N2O adsorbed on Si(111), with one CH3 on each top Si atom (coverage 0.87 per nm², intact) was studied in RPBE-D3//r2SCAN+rVV10 (remark: not checked against measurements; at best metastable, as a reacted form is lower in r2SCAN+rVV10), where its energy of adsorption, negative when adsorption is favorable equals -0.14 eV.

Within RPBE-D3//r2SCAN+rVV10, atomic N adsorbed on hydroxylated α-Al2O3(0001), with 15.3 bridging OH per nm² (areal density of adsorbates: 0.73 nm⁻²) (remark: not checked against measurements; at best metastable, as a reacted form is lower in r2SCAN+rVV10) is found to have an energy of adsorption, negative when adsorption is favorable of -0.13 eV and a ΔE_ads relative to ½ N₂(g) of 4.93 eV.

HBr on Ta-ended bare θ-TaN(0001) (molecular adsorption, coverage 1.12 nm⁻²) was studied in vdW-DF2 (remark: the same calculation in r2SCAN+rVV10 missed its lab check; the surface is metastable, as it has a lower form; at best metastable, as a reacted form is lower in r2SCAN+rVV10), where its energy of adsorption, negative when adsorption is favorable equals -0.22 eV.

SiMe3(NHSiMe3) adsorbed on Si0.5Ge0.5(100)-(2×1), with one H on each dimer atom (molecular adsorption, coverage 0.82 nm⁻²) was studied in r2SCAN+rVV10 (remark: not checked against measurements; one random arrangement of the alloy), where its energy of adsorption, negative when adsorption is favorable equals -0.50 eV.